Crystal	Symmetry	Functional	Remark	Result
Mg2STe	No. 160	Boltzmann equation in r2SCAN+rVV10	-	lattice thermal conductivity anisotropy ratio κ_max/κ_min at 300 K (BTE, r2SCAN) 1.54; smallest principal value of the lattice thermal conductivity tensor at 300 K from the Boltzmann transport equation with r²SCAN 8.34 W m-1 K-1; mean phonon Γ/ω (r2SCAN+vdW, 300 K) 0.9 %; Tr(κL)/3 at 300 K from DFT (r2SCAN) and the Boltzmann transport equation 11.35 W m-1 K-1
gallium bismuth arsenide (Ga8BiAs7)	No. 216	Boltzmann equation in r2SCAN	-	lattice thermal conductivity anisotropy ratio κ_max/κ_min at 300 K (BTE, r2SCAN) 1.00; smallest principal value of the lattice thermal conductivity tensor at 300 K from the Boltzmann transport equation with r²SCAN 18.41 W m-1 K-1; mean phonon Γ/ω (r2SCAN, 300 K) 0.5 %; Tr(κL)/3 at 300 K from DFT (r2SCAN) and the Boltzmann transport equation 18.41 W m-1 K-1
Al2SbAs	I-42d	Boltzmann equation in r2SCAN+rVV10	-	lattice thermal conductivity anisotropy ratio κ_max/κ_min at 300 K (BTE, r2SCAN) 1.08; smallest principal value of the lattice thermal conductivity tensor at 300 K from the Boltzmann transport equation with r²SCAN 39.38 W m-1 K-1; mean phonon Γ/ω (r2SCAN+vdW, 300 K) 0.2 %; Tr(κL)/3 at 300 K from DFT (r2SCAN) and the Boltzmann transport equation 41.46 W m-1 K-1
thiospinel magnesium thiochromite	-	Boltzmann equation in r2SCAN	without scattering by spins	lattice thermal conductivity anisotropy ratio κ_max/κ_min at 300 K (BTE, r2SCAN) 1.00; smallest principal value of the lattice thermal conductivity tensor at 300 K from the Boltzmann transport equation with r²SCAN 20.85 W m-1 K-1; Tr(κL)/3 (r2SCAN, T = 300 K) 20.85 W m-1 K-1
zinc beryllium sulfide (Zn3BeS4)	No. 160	Boltzmann equation in r2SCAN+rVV10	-	lattice thermal conductivity anisotropy ratio κ_max/κ_min at 300 K (BTE, r2SCAN) 1.18; smallest principal value of the lattice thermal conductivity tensor at 300 K from the Boltzmann transport equation with r²SCAN 18.02 W m-1 K-1; mean phonon Γ/ω (r2SCAN+vdW, 300 K) 1.0 %; Tr(κL)/3 at 300 K from DFT (r2SCAN) and the Boltzmann transport equation 20.17 W m-1 K-1
STeZn2	No. 160	Boltzmann equation in r2SCAN+rVV10	-	lattice thermal conductivity anisotropy ratio κ_max/κ_min at 300 K (BTE, r2SCAN) 1.13; smallest principal value of the lattice thermal conductivity tensor at 300 K from the Boltzmann transport equation with r²SCAN 9.47 W m-1 K-1; mean phonon Γ/ω (r2SCAN+vdW, 300 K) 2.2 %; Tr(κL)/3 at 300 K from DFT (r2SCAN) and the Boltzmann transport equation 10.30 W m-1 K-1
beryllium tin antimonide (BeSnSb2)	No. 122	Boltzmann equation in r2SCAN+rVV10	-	lattice thermal conductivity anisotropy ratio κ_max/κ_min at 300 K (BTE, r2SCAN) 1.14; smallest principal value of the lattice thermal conductivity tensor at 300 K from the Boltzmann transport equation with r²SCAN 18.41 W m-1 K-1; mean phonon Γ/ω (r2SCAN+vdW, 300 K) 0.4 %; Tr(κL)/3 at 300 K from DFT (r2SCAN) and the Boltzmann transport equation 20.17 W m-1 K-1
As7In8P	No. 216	Boltzmann equation in r2SCAN+rVV10	-	lattice thermal conductivity anisotropy ratio κ_max/κ_min at 300 K (BTE, r2SCAN) 1.00; smallest principal value of the lattice thermal conductivity tensor at 300 K from the Boltzmann transport equation with r²SCAN 26.64 W m-1 K-1; r2SCAN Boltzmann-equation mean phonon linewidth relative to frequency at 300 K 0.90 %; mean phonon thermal conductivity κph at 300 K calculated using r2SCAN with van der Waals corrections 26.64 W m-1 K-1
Br2S2V	No. 2	Boltzmann equation in r2SCAN+rVV10	without scattering by spins	lattice thermal conductivity anisotropy ratio κ_max/κ_min at 300 K (BTE, r2SCAN) 6.86; smallest principal value of the lattice thermal conductivity tensor at 300 K from the Boltzmann transport equation with r²SCAN 0.95 W m-1 K-1; mean phonon thermal conductivity κph at 300 K calculated using r2SCAN with van der Waals corrections 4.1 W m-1 K-1
magnesium beryllium telluride (MgBeTe2)	No. 122	Boltzmann equation in r2SCAN	-	lattice thermal conductivity anisotropy ratio κ_max/κ_min at 300 K (BTE, r2SCAN) 1.14; smallest principal value of the lattice thermal conductivity tensor at 300 K from the Boltzmann transport equation with r²SCAN 14.62 W m-1 K-1; mean phonon Γ/ω (r2SCAN, 300 K) 0.5 %; Tr(κL)/3 at 300 K from DFT (r2SCAN) and the Boltzmann transport equation 16.03 W m-1 K-1
gadolinium vanadium oxide (GdV2O4)	No. 141	Boltzmann equation in r2SCAN	without scattering by electrons or spins	lattice thermal conductivity anisotropy ratio κ_max/κ_min at 300 K (BTE, r2SCAN) 1.26; smallest principal value of the lattice thermal conductivity tensor at 300 K from the Boltzmann transport equation with r²SCAN 6.03 W m-1 K-1; Tr(κL)/3 at 300 K from DFT (r2SCAN) and the Boltzmann transport equation 7.08 W m-1 K-1; r2SCAN orientationally averaged lattice thermal conductivity κ_lat for 50 nm grains at 300 K 4.3 W m-1 K-1
scandium indium sulfide (Sc2InS4)	No. 227	Boltzmann equation in r2SCAN	without scattering by electrons; metallic, and in good metals electrons carry most of the heat; the lattice part leaves out scattering by electrons, so may be too high	lattice thermal conductivity anisotropy ratio κ_max/κ_min at 300 K (BTE, r2SCAN) 1.00; lattice thermal conductivity along the least conductive direction at 300 K (r2SCAN) 3.68 W m-1 K-1; Tr(κL)/3 at 300 K from DFT (r2SCAN) and the Boltzmann transport equation 3.68 W m-1 K-1
copper thorium selenide (CuTh4Se3)	No. 139	Boltzmann equation in r2SCAN+rVV10	without scattering by electrons; metallic, and in good metals electrons carry most of the heat; the lattice part leaves out scattering by electrons, so may be too high	lattice thermal conductivity anisotropy ratio κ_max/κ_min at 300 K (BTE, r2SCAN) 1.83; smallest principal value of the lattice thermal conductivity tensor at 300 K from the Boltzmann transport equation with r²SCAN 14.65 W m-1 K-1; Tr(κL)/3 at 300 K from DFT (r2SCAN) and the Boltzmann transport equation 22.79 W m-1 K-1
CaCoN	P42/mmc	Boltzmann equation in r2SCAN	without scattering by spins	lattice thermal conductivity anisotropy ratio κ_max/κ_min at 300 K (BTE, r2SCAN) 3.91; smallest principal value of the lattice thermal conductivity tensor at 300 K from the Boltzmann transport equation with r²SCAN 7.47 W m-1 K-1; Tr(κL)/3 (r2SCAN, T = 300 K) 21.9 W m-1 K-1
cadmium manganese telluride (Cd3MnTe4)	No. 25	Boltzmann equation in r2SCAN+rVV10	without scattering by spins	lattice thermal conductivity anisotropy ratio κ_max/κ_min at 300 K (BTE, r2SCAN) 1.21; smallest principal value of the lattice thermal conductivity tensor at 300 K from the Boltzmann transport equation with r²SCAN 3.46 W m-1 K-1; mean phonon thermal conductivity κph at 300 K calculated using r2SCAN with van der Waals corrections 3.72 W m-1 K-1
magnesium zinc telluride (MgZn2Te3)	No. 9	Boltzmann equation in r2SCAN	-	lattice thermal conductivity anisotropy ratio κ_max/κ_min at 300 K (BTE, r2SCAN) 1.10; smallest principal value of the lattice thermal conductivity tensor at 300 K from the Boltzmann transport equation with r²SCAN 11.49 W m-1 K-1; mean phonon Γ/ω (r2SCAN, 300 K) 1.0 %; Tr(κL)/3 at 300 K from DFT (r2SCAN) and the Boltzmann transport equation 11.92 W m-1 K-1